Within rev-vdW-DF2//r2SCAN+rVV10, the reaction SiH3* → SiH3(g) (desorption of a radical) at a surface Si atom at a step's edge on stepped (000$\bar{1}$) surface of 4H-SiC (bilayer step height), all other surface sites capped by H (H bonded to a neighbouring Si, A = 2.62 nm² per cell) (remark: not checked against measurements) is found to have a desorption energy (E$_{des}$) of 3.08 eV.

polar orthorhombic (Pca21) Hf0.5Zr0.5O2 with Ti on 12.5% of the cation sites ((001) film at 0% biaxial strain, one quasi-random Hf14Zr14Ti4O64 cell, single domain, axis 1 the long one and 3 along the polarization as counted from fluorite) was studied in GGA-PBEsol (remark: not checked against measurements), where its d$_{33}$,f along the film normal equals -6.03 pm/V.